When the reaction H2O* + O* → 2 OH* on Al/Rh-terminated RhAl(110) precovered with 8.9 O per nm² (1.01 nm² cell) is calculated with harmonic transition-state theory on rev-vdW-DF2 (remark: this method missed its lab check on clean surfaces' barriers; the surface itself rearranges; the layer rearranges into a higher form than its reference, and a lower one may exist; may include a further rebuilding of the surface), the log10 of the forward rate constant in site⁻¹ s⁻¹ at 200 °C and unit coverages is 10.9, the log10 of the forward rate constant in site⁻¹ s⁻¹ at 300 °C and unit coverages is 11.2, the log10 of the forward rate constant in site⁻¹ s⁻¹ at 400 °C and unit coverages is 11.5 and the lg(k_rev/s⁻¹) at 300 °C, site-normalised, unit coverages is 4.7.
When ZrN (Fm-3m, no. 225) (under negative hydrostatic pressure) is calculated with r2SCAN (remark: past the first instability in r2SCAN), the length of the most stretched Zr–N bond at 20% mean linear strain is 2.752 Å.
When an O atom (neighbours Ga at 1.88 Å (which has 5 O), In at 2.06 Å (6 O), In at 2.17 Å (6 O); 3.12 Å from the defect) at an O vacancy (charge 0; the missing O was bonded to 3 Ga; nearest metals Ga at 1.5 Å, Ga at 1.5 Å, Ga at 2.4 Å, Ga at 3.0 Å and Ga at 3.0 Å) in amorphous In-Ga-O with In:Ga = 1:2 is calculated with r2SCAN (remark: such values missed their lab check; a learned potential made the glass), the C_Q (e²qQ/h) of ¹⁷O is 3.41 MHz and the quadrupolar asymmetry parameter η_Q is 0.40.
We ran r2SCAN on layered hexagonal AlN co-doped with 4.17 cat% Sr and 4.17 cat% Zr, held flat (zero stress, one Al44Sr2Zr2N48 special quasirandom structure (SQS)) (remark: not checked against measurements) and found that its unit-cell dimension a is 3.350 Å and its lattice parameter c is 4.254 Å.
When a Zn atom (bonded to 5 O; 3.44 Å from the defect) at an O vacancy with one H 3.8 Å away (charge -1; as H on metal; the missing O was bonded to 1 In, 1 Ga and 2 Zn; the metals nearest to the vacant site are Zn at 1.6 Å, In at 1.6 Å, Zn at 2.1 Å, Zn at 2.4 Å and Ga at 2.9 Å) in non-crystalline In–Ga–Zn oxide with [In]:[Ga]:[Zn] = 1:1:4 is calculated with LAK on r²SCAN geometries (remark: such values missed their lab check; a learned potential made the glass; it may ionize in a larger cell; metals trap two of the electrons, and in HSE06 such forms are almost never as stable as charge +1; the sign means little, as η is near 1), the C_Q (e²qQ/h) of ⁶⁷Zn is 22.9 MHz.
When a Ga atom (bonded to 4 O; 3.59 Å from the defect) at an O vacancy holding one H (charge +1; as H on metal; the missing O was bonded to 2 Ga and 1 Zn; nearest metals Zn at 1.7 Å, Ga at 1.8 Å, Ga at 3.1 Å, Ga at 3.3 Å and Ga at 3.3 Å) in amorphous Ga-Zn oxide (Ga:Zn = 2:1) is calculated with HSE06 on r²SCAN geometries (remark: such values missed their lab check; a learned potential made the glass), the C_Q(⁷¹Ga) is -14.5 MHz.
We ran ωB97M-V//ωB97X-D3(BJ) on the gas-phase ligand exchange Ru(CH3)Cp(CO)2 + GeH4 → RuHCp(CO)2 + GeH3CH3 (remark: not checked against measurements; part of the path wasn't followed, so the barrier may be higher; a far lower saddle may exist) and found that its TS enthalpy at 298 K relative to separated reactants (singlet pathway, step 1 of 2) is 194.3 kJ/mol.
We ran r²SCAN with semicore states on an O atom (bonded to 2 In and 2 Ga at 1.94 to 2.21 Å) (the lower in coupling of 2 such) in amorphous In-Ga-O with In:Ga = 1:1 (sample 8, generated by quenching, no defect introduced) (remark: such values missed their lab check; a learned potential made the glass) and found that its C_Q (e²qQ/h) of ¹⁷O is 2.62 MHz.
We ran HSE06 on the (Ca(Al)–Ca(Al)) defect complex in wurtzite AlN (P63mc, no. 186) (charge +1, spin 3/2, about C1 symmetry, nucleus: N with 2 Al at 1.85 to 1.86 Å and 2 Ca at 2.22 to 2.28 Å, with the most spin) (remark: the ground state is unsure) and found that its N_p↑ − N_p↓ in the atom's PAW sphere is 0.505 electrons.
When an ordered monolayer of the alcohol C10H5F17O (R-OH → RO* + ½ H2, R = 1H,1H,2H,2H-perfluorodecyl) on bare Cu(100) (3.16 molecules per nm², 1 per cell) is calculated with optB88-vdW on rev-vdW-DF2 geometries (remark: this kind of calculation missed its lab check; such changes were mostly too negative; noisy by about 0.05 eV), the work function change upon coating is 0.51 eV.
We ran rev-vdW-DF2 on an ordered monolayer of the thiol C18H38S (R-SH → RS* + ½ H2, R = octadecyl) on adsorbate-free Al(111) surface (2-molecule cell, 4.15 molecules/nm²) (remark: not checked against measurements) and found that its substrate work function before coating is 4.25 eV.
When an O vacancy near the interface of orthorhombic HfO2(100) on amorphous Al2O3 (2.1 Å into the orthorhombic HfO2 from interface 2, at a site bonded to 3 Hf) is calculated with HSE06 (remark: one site in one model; this method missed its lab check), the defect effective U parameter centered on charge state +1 is 0.31 eV, the defect effective U parameter centered on charge state 0 is 1.43 eV and the defect effective U parameter centered on charge state -1 is -0.25 eV.
When the (Ti(Hf)–Al(Hf)) defect complex in ferroelectric orthorhombic HfO2 (lowest-energy configuration for each charge state) is calculated with HSE06 (remark: the pair may not be bound; its two charges lie on unlike sites or axes; not checked against measurements), the (-1/-2) thermodynamic transition level above the valence band edge is 4.01 eV, the d(E_T − E_V)/dp, -1/-2 level is 26 meV/GPa and the ∂(E_CBM − ε(-1/-2))/∂P is -17 meV/GPa.
When the band of the C-C stretch of CH bonded to two C and Ru (the lower in wavenumber of 2 such; one mode per cell) at the reacting site before the step O-Ru(C5H5)* + H2O + H2O → O-Ru(OH)* + CpH + H2O (earlier: RuCp2 binds at O-H and loses Cp as CpH) on α-cristobalite SiO2(101) slab bearing 4.9 single silanols (≡Si-OH) per square nanometer of surface (1.6 nm² surface cell) is calculated with PBEsol, the avg. bond length (stretching bonds) is 1.440 Å.
We ran PBEsol on HSE06 geometries on C on Si's site next to O on C's site in 3C-SiC (F-43m) (3C polytype, charge +1, spin 1/2, about C3v symmetry, nucleus: C with 4 Si at 1.87 to 1.89 Å, 3.55 Å from the atom with the most spin, mean of 3 alike) and found that its ¹³C Fermi contact term a is 12.9 MHz, its dipolar ¹³C hyperfine coupling constant T (A∥ = a_iso + 2T) is 0.13 MHz and its net unpaired spin inside the atomic Voronoi polyhedron is 0.002 electrons.
We ran HSE06 ΔSCF on r²SCAN geometries on the (O(As)–Mg(Ga)) defect complex in zinc blende GaAs (charge -2, atom: O with 2 Ga at 1.92 Å and 1 Mg at 1.99 Å, part of the defect) (remark: such values missed their lab check; one k-point can split like atoms by about 0.3 eV) and found that its O 1s core-level shift with respect to O_As in the +1 charge state is -1.41 eV.